First-principles data

[one-shot HSE06 on r2SCAN+rVV10 orbitals and geometries] free-standing (-111) slab of monoclinic (P21/c) ZrO2 with 5 cation layers, H2O adsorbed on both faces, 6 per 44 Å² on each (remark: not checked against measurements; some molecules are loosely bound and turn easily; sensitive to the arrangement of H; the k-mesh can miss a band edge): electron affinity from the bulk CBM, averaged over both surfaces = 1.05 eV
[HSE06 on r2SCAN+rVV10 geometries] unsupported (001) nanosheet comprising 8 cationic layers of t-Hf0.5Zr0.5O2 (P42/nmc), indexed with a = 3.6 Å, b = 3.6 Å, c = 5.2 Å, Hf and Zr on alternating planes, each surface with 2 × (2 F in place of one O) per 26 Å² (remark: not checked against measurements; it may have no barrier to the lower form; only metastable; the k-mesh can miss a band edge): bulk-based electron affinity of the surface with the higher vacuum level = 3.65 eV, electron affinity (EA) based on the bulk conduction band edge, on the side where the vacuum level is lower = 3.61 eV